S_Si at the C54-TiSi2(111)/Si(001) interface, 1.12×10¹⁴ cm⁻² / HSE06 (remark: a lone dopant may differ; an idealized interface; the same calculation in r2SCAN failed its lab check) / segregation energy (from the interior of C54-TiSi2): -0.60 eV / shift of the electron barrier (doped less clean): 0.00 eV
Au2Pb on 6H-SiC(0001) / r2SCAN with HSE06 band edges (remark: this method failed its lab check) / electron barrier: 1.28 eV / hole barrier: 1.63 eV
Pmmn CuTe(001)/P63mc CdSe(11-20) / r2SCAN+rVV10 with HSE06 band edges (remark: this method failed a lab check: a barrier's change between two metals on one substrate) / electron barrier: 0.34 eV / hole barrier: 1.12 eV
F-43m VFeSb(100) covered by C2/c V2Se9(110) / r2SCAN+rVV10 / work of separation: 2.26 J/m² / shortest distance across: 2.28 Å / interface dipole: 1.34 eV
C2/m Al2O3(100) covered by P-3m1 HfTe2(0001) / r2SCAN+rVV10 / shortest distance across: 3.31 Å / interface dipole: -0.06 eV
amorphous Sn0.8Hf0.2O2 on GaN / r²SCAN (remark: a learned potential made the glass) / insulator density: 6.686 g/cm³ / insulator's optical permittivity: 3.989
I-42d AgInS2(110) on I-42d MgSiAs2(110) / r2SCAN+rVV10 with HSE06 band edges (remark: not checked against measurements) / valence offset (film less substrate): -0.53 eV / conduction offset (film less substrate): -0.84 eV
R-3m LaCuO2(11-20) covered by R3c LiNbO3(11-20) / r2SCAN+rVV10 / work of separation: 1.07 J/m² / shortest distance across: 2.01 Å / interface dipole: 1.79 eV